Calculated properties

Crystal & Symmetry & Theory & Remark & Formation energy [eV/atom] \\
\hline
orthorhombic ordered TlGaSe$_{0.5}$S$_{1.5}$ & No. 28 & GGA-PBE & doubtful: it includes the strain energy of another functional's geometry & -0.57 \\
monoclinic BiSb$_{5}$Te$_{9}$ & No. 8 & vdW-DF-cx & doubtful: it includes the strain energy of another functional's geometry & -0.14 \\